DFT results

PBEsol predicts that δ-tungsten mononitride has an enthalpy of formation of -0.29 eV/atom. When WN (P-6m2) is measured, the formation enthalpy is -24.5 kJ/mol (δ, WC-type, 298 K).

PBEsol gives CaCoPt$_{2}$Ga$_{4}$ (R$\bar{3}$m) a magnetic moment per atom of 0.08 μB/atom.

PBEsol gives Na$_{2}$AuGaF$_{6}$ (C2/m) ((100) biaxial strain, ε = +0.5%) a volume of 14.7 Å^3/atom.

SCAN gives CoNi (R$\bar{3}$m) (under 9 GPa) a magnetic moment per atom of 1.23 μB/atom. Measurements on CoNi (Fm-3m) at ambient pressure find a saturation moment per atom of 1.2 μB (extrapolated to 0 K and infinite field, magnetic induction).

HISS gives TaNbWMo (F$\bar{4}$3m) (+2.25% uniaxial strain parallel to [001]) a D(E) averaged from about 0.2 eV below to about 0.2 eV above E$_{F}$ of 0.626 states/eV per atom, a Fermi velocity averaged over the Fermi surface of 7.571 10⁵ m/s, an E$_{strained}$ − E$_{unstrained}$ of 3.977 meV atom⁻¹ and an axial stress under uniaxial loading (tensile positive) of 4.559 GPa.

SevenNet-0 (machine-learned potential) predicts that Co$_{8}$NiIr (P3m1) has a volume of 11.5 Å^3/atom.

r²SCAN predicts that rubidium lead trichloride (I4/mcm) has a volume of 34.1 Å^3/atom.

rSCAN predicts that C$_{10}$H$_{8}$N$_{2}$ (P2$_{1}$/c) (under uniaxial strain of +3% in the [001] direction, other dimensions fixed) has a calculated direct band gap of 3.457 eV.

TM gives BaAu$_{2}$Si (P6$_{3}$/mmc) a calculated band gap E$_{g}$ of 0.00 eV.

PBEsol gives Zr4MoGe3 (I4/mcm) a D(E) averaged from about 0.4 eV below to about 0.4 eV above E$_{F}$ of 0.618 states/eV per atom, a Voigt–Reuss–Hill shear modulus of 73.84 GPa, a Hill Young's modulus E$_{H}$ of 190.7 GPa, a C11 of 282.8 GPa, a C12 of 111.1 GPa and a C13 of 76.51 GPa.

optB88-vdW predicts that Hf$_{3}$Zr$_{3}$PtSb$_{2}$ (P$\bar{6}$2m) ((0001) biaxial strain, ε = -1%) has a D(E) averaged from about 0.2 eV below to about 0.2 eV above E$_{F}$ of 0.725 states/eV per atom.

r²SCAN gives In$_{4}$Al$_{2}$NAs$_{5}$ (P3m1) a volume of 24.2 Å^3/atom.